DFT results

Calculations on the gas-phase dissociation Mo(allyl)(CO)2⁻ → Mo(CO)2⁻ + allyl with ωB97M-V//ωB97X-D3(BJ) (remark: not checked against measurements) yield a dissociation energy at 0 K of 3.56 eV.
Calculations on the gas-phase dissociation PF2Br⁺ → PFBr + F⁺ with ωB97M-V//ωB97X-D3(BJ) (remark: not checked against measurements) yield a dissociation energy at 0 K of 12.30 eV.
Calculations on the gas-phase dissociation GaF3(NCMe)⁺ → GaF2(NCMe) + F⁺ (NCMe: acetonitrile) with ωB97M-V//ωB97X-D3(BJ) (remark: not checked against measurements) yield a dissociation energy at 0 K of 11.27 eV.
With ωB97M-V//ωB97X-D3(BJ), we obtain for the gas-phase dissociation AlMe(OSiMe3)⁺ (rearranged) → AlMe + OSiMe3⁺ (rearranged) (remark: not checked against measurements) a dissociation energy at 0 K of 3.98 eV.
With ωB97M-V//ωB97X-D3(BJ), we obtain for the gas-phase dissociation HfCp2(NH2)⁺ → HfCp2 + NH2⁺ (remark: not checked against measurements; a ground state's spin is unsure) a dissociation energy at 0 K of 10.47 eV.
With ωB97M-V//ωB97X-D3(BJ), we obtain for the reaction CaO⁺(g) → Ca⁺(g) + O(g) (remark: not checked against measurements) a dissociation energy at 0 K of 3.50 eV.
With ωB97M-V//ωB97X-D3(BJ), we obtain for the gas-phase dissociation GeMe3(O2CH)⁺ → GeMe3 + O2CH⁺ (rearranged) (remark: not checked against measurements) a dissociation energy at 0 K of 2.93 eV.
Calculations on the gas-phase release of a singly charged hydrogen cation from BH2(CF3)⁺ to form BH(CF3) with ωB97M-V//ωB97X-D3(BJ) (remark: not checked against measurements) yield a dissociation energy at 0 K of 6.50 eV.
With ωB97M-V//ωB97X-D3(BJ), we obtain for the gas-phase dissociation TeH(OSiMe3)⁻ → Te(OSiMe3) + H⁻ (remark: not checked against measurements) a dissociation energy at 0 K of 2.86 eV.
With ωB97M-V//ωB97X-D3(BJ), we obtain for the gas-phase dissociation Ti(OMe)4⁺ → Ti(OMe)3 + OCH3⁺ (rearranged) (remark: not checked against measurements) a dissociation energy at 0 K of 2.13 eV.
With ωB97M-V//ωB97X-D3(BJ), we obtain for the gas-phase dissociation MoO2(OEt)⁻ → MoO(OEt) + O⁻ (remark: not checked against measurements) a dissociation energy at 0 K of 6.63 eV.
With ωB97M-V//ωB97X-D3(BJ), we obtain for S atom loss from gas-phase SbS2⁻ to give SbS⁻ (remark: not checked against measurements) a dissociation energy at 0 K of 4.06 eV.
Calculations on the gas-phase dissociation SiMe3(iBu)⁺ → SiMe2(iBu)⁺ + CH3 with ωB97M-V//ωB97X-D3(BJ) (remark: not checked against measurements) yield a dissociation energy at 0 K of 1.04 eV.
With ωB97M-V//ωB97X-D3(BJ), we obtain for cleavage of free Rh(CO)4⁺ into Rh(CO)3 and CO with the charge remaining on Rh(CO)3 (remark: not checked against measurements; far from the other functionals) a dissociation energy at 0 K of 1.68 eV.
Calculations on the gas-phase dissociation AlMe2I⁺ → AlMe2⁺ + I with ωB97M-V//ωB97X-D3(BJ) (remark: not checked against measurements) yield a dissociation energy at 0 K of 0.78 eV.
With ωB97M-V//ωB97X-D3(BJ), we obtain for the gas-phase dissociation TaCl3(NMe2)⁻ → TaCl2(NMe2) + Cl⁻ (remark: not checked against measurements; a ground state's spin is unsure; spin-contaminated) a dissociation energy at 0 K of 2.11 eV.
Calculations on the gas-phase dissociation Ir(CO)(PMe3)⁺ → Ir(PMe3) + CO⁺ with ωB97M-V//ωB97X-D3(BJ) (remark: not checked against measurements; includes a large, rough spin-orbit shift) yield a dissociation energy at 0 K of 9.65 eV.
With ωB97M-V//ωB97X-D3(BJ), we obtain for the gas-phase dissociation NbFCl⁺ → NbCl⁺ + F (remark: not checked against measurements) a dissociation energy at 0 K of 5.63 eV.
Calculations on anion fragmentation (SiCl3(OAc)⁻ → SiCl3 + OAc⁻, gas phase) with ωB97M-V//ωB97X-D3(BJ) (remark: not checked against measurements) yield a dissociation energy at 0 K of 2.38 eV.
Calculations on the gas-phase dissociation GeH2MeCl⁻ → GeH2Me⁻ + Cl with ωB97M-V//ωB97X-D3(BJ) (remark: not checked against measurements; the ion is at best metastable; a dipole-bound anion wouldn't show in this basis) yield a dissociation energy at 0 K of 2.82 eV.
With ωB97M-V//ωB97X-D3(BJ), we obtain for the gas-phase dissociation NbMe2⁻ → NbMe + CH3⁻ (remark: not checked against measurements; a ground state's spin is unsure) a dissociation energy at 0 K of 3.35 eV.
With ωB97M-V//ωB97X-D3(BJ), we obtain for the unimolecular decomposition RuHF2⁻ → H⁻ + RuF2 in vacuum (remark: not checked against measurements) a dissociation energy at 0 K of 3.57 eV.
Calculations on the gas-phase dissociation BHEt⁻ → BH⁻ + C2H5 with ωB97M-V//ωB97X-D3(BJ) (remark: not checked against measurements; a ground state's spin is unsure) yield a dissociation energy at 0 K of 3.45 eV.
Calculations on the gas-phase dissociation AlH2(NMe3)⁻ → AlH(NMe3)⁻ (as loosely held pieces) + H with ωB97M-V//ωB97X-D3(BJ) (remark: not checked against measurements) yield a dissociation energy at 0 K of 3.23 eV.